First-principles data

compound	system	method	isotropic ¹¹B hyperfine coupling a [MHz]	axial ¹¹B hyperfine coupling b (A∥ = a + 2b) [MHz]	net spin on the atom (in its Voronoi cell) [electrons]
c-boron nitride	N vacancy (VN), charge 0, spin 1/2, about D2d symmetry, nucleus: B with 3 N at 1.53 to 1.60 Å, with the most spin, mean of 4 alike	DD-PBE0 on HSE06 geometries	114	13.5	0.189